Simulation summary

Formula; System; Theory; Remark; Result
a free-standing (0001) film of 6 cation layers cut from wurtzite (P63mc) ZnO; 2×2 cell, with 2 × (NH2⁻ added on the positive face and H⁺ added on the negative face) per 36 Å² cell; r²SCAN+rVV10; "not checked against measurements; sensitive to the arrangement of H; the k-mesh can miss a band edge"; "ionization potential of the positively poled surface 4.62 eV; E_vac − E_VBM at the negative polar surface 4.82 eV; electron affinity of the positive polar surface 3.22 eV; EA (negative polar face) 3.42 eV; calculated band gap (counting any surface states) 1.40 eV"
free-standing rutile (P42/mnm) SnO2(101) slab with 6 cation layers; O adatoms bound as peroxide, 1 per 27 Å² on each surface; one-shot HSE06 on r²SCAN+rVV10 orbitals and geometries; "this method missed its lab check; the k-mesh can miss a band edge"; E_vac − E_VBM(bulk) averaged over both surfaces 9.52 eV
free-standing Hf0.5Zr0.5O2 slab (parent phase: tetragonal P42/nmc, orientation: (100), cation layers: 8); uncapped, 2×1 surface supercell, Hf and Zr each occupying every other cation plane, face indexed on a 3.6 × 3.6 × 5.2 Å lattice; r²SCAN+rVV10; "the same calculation in HSE06 missed its lab check; it may have no barrier to the lower form; only metastable; the k-mesh can miss a band edge"; "bulk-referenced ionization potential on the side with the higher vacuum level 8.51 eV; bulk-referenced ionization potential on the side with the lower vacuum level 7.01 eV"
vacuum-separated ZrO2 (101) slab containing 8 cation planes and constructed from the non-centrosymmetric orthorhombic structure (space group Pca2_1); c as the polar axis, uptake of 3 H2O per surface in a 37 Å² cell; r²SCAN+rVV10; "the same calculation in HSE06 missed its lab check; it may have no barrier to the lower form; sensitive to the arrangement of H; only metastable; the k-mesh can miss a band edge"; "bulk-referenced IP on the positive side of the polarization 5.14 eV; ionization energy from the bulk VBM at the negative polar surface 7.62 eV"
free-standing wz-AlN(11-20) (bulk space group P6_3mc, thickness of 10 cation layers); H2O adsorbed on both faces, 1 per 27 Å² on each; r²SCAN+rVV10; "not checked against measurements; sensitive to the arrangement of H; the k-mesh can miss a band edge"; "mean IE of the two faces 5.38 eV; electron affinity E_vac − EC (avg. of both sides) 2.57 eV; calculated band gap (counting any surface states) 2.80 eV"
unsupported 2-cation-layer slab model of the brookite TiO2 (100) surface; indices based on a 9.2 × 5.4 × 5.1 Å unit cell, bare surfaces; r²SCAN+rVV10; "not checked against measurements; the film left that phase as it relaxed, and what it became depends on the search; the k-mesh can miss a band edge"; "mean IE of the two faces 8.67 eV; electron affinity E_vac − EC (avg. of both sides) 4.71 eV; calculated band gap (counting any surface states) 3.95 eV"
vacuum-separated HfO2 (010) slab containing 6 cation planes and constructed from the non-centrosymmetric orthorhombic structure (space group Pca2_1); polar direction c, at the film's own equilibrium in-plane lattice, areas of the bulk-truncated cell, no surface passivation; one-shot HSE06 on r²SCAN+rVV10 orbitals and geometries; "not checked against measurements; the k-mesh can miss a band edge"; "mean IE of the two faces 8.23 eV; electron affinity E_vac − EC (avg. of both sides) 2.76 eV; calculated band gap (counting any surface states) 5.48 eV"
free-standing (110) film of 8 cation layers cut from zinc blende (F-43m) GaN; indices based on a 4.5 × 4.5 × 4.5 Å unit cell, bare surfaces; r²SCAN+rVV10; "the same calculation in HSE06 missed its lab check; the k-mesh can miss a band edge"; E_vac − E_VBM(bulk) averaged over both surfaces 6.16 eV
a free-standing (001) film of 6 cation layers cut from polar orthorhombic (Pca21) HfO2; polar axis c, 1×2 cell, with 2 × (OH⁻ added on the positive face and H⁺ added on the negative face), doped with 1 Y for Hf and 1 interstitial H per 52 Å² cell, dopants in the outermost cation layer at the polarization's negative face; one-shot HSE06 on r²SCAN+rVV10 orbitals and geometries; "not checked against measurements; sensitive to the arrangement of H; the k-mesh can miss a band edge"; "ionization potential of the positively poled surface 7.63 eV; E_vac − E_VBM at the negative polar surface 6.38 eV; electron affinity of the positive polar surface 2.43 eV; EA (negative polar face) 1.18 eV; calculated band gap (counting any surface states) 5.20 eV"
a free-standing (-201) film of 10 cation layers cut from θ (C2/m) Al2O3; indexed on a 11.8 × 2.9 × 5.6 Å cell, bare; r²SCAN+rVV10; "the same calculation in HSE06 missed its lab check; the k-mesh can miss a band edge"; E_vac − E_VBM(bulk) averaged over both surfaces 8.36 eV
free-standing rock-salt (Fm-3m) MgO(100) slab with 8 cation layers; 2 by 2 cell, top and bottom faces each with 1 × (peroxidic O added) per 35 Å² cell; one-shot HSE06 on r²SCAN+rVV10 orbitals and geometries; "not checked against measurements; the k-mesh can miss a band edge"; "mean IE of the two faces 6.81 eV; electron affinity E_vac − EC (avg. of both sides) 1.38 eV; calculated band gap (counting any surface states) 5.43 eV"
(100) slab in vacuum with 8 cation layers cleaved from bulk α-PbO2-type GeO2 (space group Pbcn); indices based on a 4.3 × 5.3 × 4.8 Å unit cell, bare surfaces; one-shot HSE06 on r²SCAN+rVV10 orbitals and geometries; "this method missed its lab check; the k-mesh can miss a band edge"; E_vac − E_VBM(bulk) averaged over both surfaces 10.09 eV